Computed values

## decomposition of surface-bound RhCl(CO)$_{2}$ to surface-bound Rh(CO)$_{2}$ and Cl on Rh(111) with 11.9 coadsorbed Al atoms per nm², 1.01 nm² cell
harmonic transition-state theory on optB88-vdW//rev-vdW-DF2 results
remark: the same calculation in rev-vdW-DF2 missed its lab check on clean surfaces' barriers; the search may have missed a lower arrangement of the layer; may be too fast, as any rise to the separated fragments isn't counted
common logarithm of the reaction probability per molecule striking the surface from the gas at 300 °C: 0.0

## amorphous phase of In-Ga-Zn-O with 3:1:1 cation stoichiometry, O atom (bonded to 1 In and 2 Ga; 3.88 Å from the defect) at an O vacancy (charge +2; the missing O was bonded to 1 In and 2 Ga; nearest metals Ga at 2.1 Å, Ga at 2.2 Å, In at 2.8 Å, In at 3.4 Å and In at 3.5 Å)
r2SCAN results
remark: not checked against measurements; a learned potential made the glass; without the cell's charged background, about 0.2 eV higher per unit of positive charge; with the core hole its sign may differ
O 1s XPS binding energy shift (initial-state approximation) referenced to the mean of all O sites in the defect-free film: -0.20 eV
ΔE$_{B}$(O 1s, initial state) with respect to the same site in the defect-free cell: 0.35 eV

## monoclinic zirconium(IV) oxide (space group P2$_{1}$/c), Sc–F defect pair (Sc$_{\mathrm{Zr}}$–F$_{\mathrm{O}}$), charge +1, spin 1/2, on the O site with 3 Zr at a mean 2.09 Å, about C1 symmetry, nucleus: O with 1 Sc at 2.16 Å and 2 Zr at 2.19 to 2.26 Å, with the most spin
DD-PBE0 on HSE06 geometries results
a$_{iso}$(¹⁷O): -39.3 MHz
¹⁷O anisotropic hfi parameter (A∥ − a)/2: -120 MHz
C$_{Q}$(¹⁷O): -14.5 MHz
Voronoi spin population of the atom: 0.818 electrons

## 2×1-reconstructed Si$_{0.5}$Ge$_{0.5}$(100) surface, one F per dimer atom, etch step F2(g) → F (on a further Ge) + F (on its neighbour Si and the site's own Ge), with the surface's Si-Ge (the named bond) parted (the first reaction of F2 near the Ge-Si back bond of (*Si)2(*SiF)GeF), near the site: one Si atom starts bonded to Si at 2.35, Ge at 2.39, Ge at 2.40, Ge at 2.40 Å, 1.22 nm² cell
transition-state theory on r2SCAN+rVV10 results
remark: this method missed its lab check on barriers; another bond may react more easily; one random arrangement of the alloy
log10 of the pseudo-first-order rate constant in s⁻¹ per free site, from the gas at 1 Torr and 600 °C: 4.4